According to r2SCAN, trigonal In<sub>7</sub>Sb<sub>2</sub> (#162) (remark: doubtful) has a mean density of states in a window of roughly ±0.2 eV centred on E<sub>F</sub> of 0.446 states/eV per atom.